{"compound": "cleavage of the B–O bond in the borosilicate glass model cluster B(OH)2-OSi(OH)3 by aqueous HF", "system": "1 further explicit water, etchant at 1 mol/L, an alternative to the lowest path found, associative path", "method": "DLPNO-CCSD(T)/CBS//B3LYP-D4 plus ωB97M-V/SMD solvation", "remark": "this method missed its lab check", "overall free-energy barrier ΔG‡ (25 °C, largest climb from the reactants or any earlier minimum) [kJ mol⁻¹]": 80.0}
{"compound": "O on Te's site beside O on Te's site across the layer in free-standing monolayer 2H-MoTe2", "method": "HSE06", "remark": "not checked against measurements", "zero-charge defect formation energy, reservoirs O2 gas and elemental solid Te [eV]": -3.24}